Simulation summary

Q: What does DFT (r2SCAN) give for heavily sulfur-doped BAs (F-43m, 1.1×10²¹ dopant atoms/cm³ on 3.12% of the arsenic sites) (periodic dopants in the neutral charge state, lattice vectors of the r2SCAN-relaxed undoped host, spin-orbit effects omitted) (remark: the same calculation in HSE06 missed its lab check)?
A: The calculated host band gap change from the same number of free electrons alone (jellium countercharge, no dopant atoms) is -0.010 eV, the optical effective mass for the same electron doping modelled by a uniform neutralising background instead of dopants is 0.372 m_0 and the intraband plasma frequency of the pure host at equal electron doping with a homogeneous neutralizing background is 2.06 eV.

Task: estimate the DFT (r2SCAN) result for c-BN:Be (F-43m) with Be_B on 3.12% of B sites, 2.7×10²¹ cm⁻³ (periodic dopants in the neutral charge state, lattice vectors of the r2SCAN-relaxed undoped host, spin-orbit effects omitted) (remark: the same calculation in HSE06 missed its lab check).
Answer: calculated ΔE_g (undoped host, same hole density, jellium background) 0.053 eV, optical effective mass m*_opt of the dopant-free host with as many holes and a uniform neutralizing background 0.729 m_0 and unscreened plasma frequency ħω_p (undoped host, same hole density, compensating jellium) 2.24 eV